Simulation summary

Calculations on intermetallic La2Pt6Zn (P-3m1, no. 164) with BEEF-vdW yield a computed band gap of 0.00 eV.

With GGA-PBEsol, we obtain for the intermetallic LaRuNiGa2 (100) surface (P4/nmm, no. 129) (6.5 Å slab) a computed band gap of 0.00 eV.